Calculated properties

crystal  symmetry  case  functional  remark  result  measured
Li4RaSb2  R-3m  -0.5% biaxial strain in the (0001) plane  revTPSS  -  atomic volume 25.4 Å³ per atom  -
Pd2In3  P-3m1  -1.2% uniaxial strain along [0001]  DFT (PBEsol)  -  DOS within ~0.2 eV of E_F 0.299 states/eV per atom; strain energy 1.264 meV atom⁻¹; stress along the uniaxial loading direction (positive for tension) -1.484 GPa  -
Ta5Mo3  P4/mmm  -  r2SCAN+SOC  -  DOS within ~0.2 eV of E_F 0.883 states/eV per atom  -
VNbRh6  P4/mmm  -  SCAN+rVV10  -  DOS within ~0.2 eV of E_F 0.470 states/eV per atom  -
calcium metagermanate perovskite  Pnma  +1% uniaxial strain along [001], other dimensions held  r2SCAN meta-GGA  -  lowest Γ-point phonon frequency excluding acoustic modes (imaginary reported as negative) 146.8 cm^-1; mean clamped-ion dielectric constant 4.110; mean long-wavelength refractive index 2.027  -
RbRhSe2  R3m  -  r2SCAN meta-GGA  -  electron effective mass 0.36 m0  -
SrCa2NAs  P4/mmm  -  r2SCAN meta-GGA  -  E_form -1.20 eV atom⁻¹  -
NiV2O6  C2/m  -  TPSSh  -  calculated band gap E_g 2.28 eV  -
Sn3Se2  I4/mmm  -  BEEF-vdW  -  atomic volume 29.7 Å³ per atom  -
ScYPtGa  Amm2  -  r2SCAN+SOC  -  atomic volume 21.0 Å³ per atom  -
PbSnS2  P4/mmm  -  optB88-vdW  without LO-TO splitting  highest Γ-point phonon frequency 133 cm^-1  -
Ni3Si (trinickel silicide)  Pm-3m  -1% uniaxial strain along [110]  HSE03  -  atomic volume 10.4 Å³ per atom  -
CaPd2AsP3  Imm2  +2.4% biaxial strain in the (001) plane, other dimensions held  HSE06 hybrid DFT  -  strain energy 14.37 meV atom⁻¹; mean in-plane normal stress in the tension-positive convention 4.668 GPa  -
RbNaZrF6  P312  -  DFT (PBEsol)  -  Voigt–Reuss–Hill shear modulus 9.11 GPa; VRH-averaged elastic modulus E 23.77 GPa; C11 39.31 GPa; C12 20.78 GPa; C13 13.06 GPa  -
MgTiIrGa  F-43m  -  DFT (PBEsol)  -  lowest Γ-point phonon frequency excluding acoustic modes (imaginary reported as negative) 156.6 cm^-1; birefringence Δn (n_e − n_o) 0.000  -
Ta2N (ditantalum nitride)  P63/mmc  -  DFT-LDA  -  calculated band gap E_g 0.00 eV  Ta2N (hexagonal, P63/mmc): band gap = 0 eV (metallic, no gap)
Heusler FeCo2Ge  Fm-3m  -  WC  -  DOS within ~0.2 eV of E_F 1.132 states/eV per atom; average electron speed at the Fermi level 2.095 10⁵ m/s; spin polarisation in the vicinity of the Fermi level -66.36 %; maximum local spin moment 2.814 Bohr magnetons  -
Ba2Fe2Rh2SbAs3  C2  -  DFT (PBEsol)  -  E_form -0.64 eV atom⁻¹  -
Pd5Sn7  I4mm  -4.5% uniaxial strain along [100], other dimensions held  DFT (PBEsol)  -  lowest Γ-point phonon frequency excluding acoustic modes (imaginary reported as negative) 57.29 cm^-1  -
Rb2PdF5  P4/mmm  -1.2% biaxial strain in the (100) plane  BLYP  -  DOS within ~0.2 eV of E_F 0.066 states/eV per atom  -
BaSrZnP2  Cmc21  -  mBEEF  -  hole effective mass (harmonic mean over directions) 0.418 m0  -
YScZr  P3m1  -  rev-vdW-DF2  -  DOS within ~0.2 eV of E_F 1.404 states/eV per atom; average electron speed at the Fermi level 2.334 10⁵ m/s  -
Ca5B3O9F  Cm  at 8 GPa  r2SCAN meta-GGA  without LO-TO splitting  highest Γ-point phonon frequency 1398 cm^-1  -
Ta2NbWAg2  Cmmm  -  MACE-MPA-0 (machine-learned potential)  without LO-TO splitting  highest Γ-point phonon frequency 171 cm^-1  -